Calculated properties

Task: estimate the r2SCAN+rVV10 result for the TiAl(101)/ZrO2(210) (polar orthorhombic hafnia type) interface (remark: this method failed a lab check: a work of adhesion's change between two substrates).
Answer: work of separation 1.94 J/m², work of adhesion (at most twice the metal's surface energy) 1.94 J/m² and contact angle 93.0 degrees

Task: estimate the HSE06+SOC result for the AlGaAs (Al content 31.25%)/ZnS0.3125Se0.5Te0.1875 heterojunction, strained to GaAs (110) (remark: this method failed a lab check: barrier for electrons).
Answer: electron barrier from the first layer into the second -0.233 eV

Task: estimate the r2SCAN result for Hf2OsZn (space group P21/m, #11).
Answer: density 14.14 g/cm³, energy above competing phases 120 meV/atom, cohesive energy 5.98 eV/atom and states at Fermi level 0.68 per eV per atom

Q: What does r2SCAN+rVV10 with HSE06 band edges give for a Pnma NaMgF3(101)/Pm-3m LaAlO3(100) junction?
A: The valence offset (film less substrate) is -3.52 eV and the conduction offset (film less substrate) is 1.22 eV.

Q: What does r2SCAN+rVV10 give for a P63mc CdSe(11-20)/P21/m Zn3Mo2O9(001) stack?
A: The work of separation is 0.713 J/m², the shortest distance across is 2.26 Å and the interface dipole is -1.43 eV.

Q: What does r2SCAN+rVV10 give for Ba3LaN2Br (space group R3m, #160)?
A: The density is 5.31 g/cm³, the energy above competing phases is 105 meV/atom, the cohesive energy is 4.34 eV/atom and the states at Fermi level is 0.41 per eV per atom.

Task: estimate the HSE06+SOC result for InP/Cd0.9375Mg0.0625S0.875Te0.125 on InP(110).
Answer: hole barrier from the first layer into the second 0.480 eV, calculated first layer's gap 1.38 eV and calculated second layer's gap 1.74 eV

Task: estimate the r2SCAN result for TiIr3Al2 (space group P4/mmm, #123).
Answer: density 13.48 g/cm³, energy above competing phases 32 meV/atom, cohesive energy 6.57 eV/atom and states at Fermi level 0.31 per eV per atom

Task: estimate the r2SCAN+rVV10 with HSE06 band edges result for Fm-3m NaF(100) on P63mc MgTe(10-10).
Answer: valence offset (film less substrate) -4.98 eV and conduction offset (film less substrate) 0.741 eV

Task: estimate the r2SCAN+rVV10 result for Fm-3m Pt(111) on Fddd TiGe2(001), fit 3.
Answer: work of separation 4.78 J/m², shortest distance across 2.51 Å and contact potential 1.84 eV

Task: estimate the r2SCAN+rVV10 result for a P63/mmc Ru(10-11)/Fm-3m Ag(111) stack.
Answer: work of separation 3.13 J/m², shortest distance across 2.69 Å and contact potential 0.605 eV

Q: What does r2SCAN+rVV10 give for 1L PtSe2 contacted by ZrSiS?
A: The unrelaxed work of separation is 0.311 J/m², the spacing is 3.14 Å, the work function of the contact is 4.88 eV and the change of vacuum level on adding the sheet is 0.0974 eV.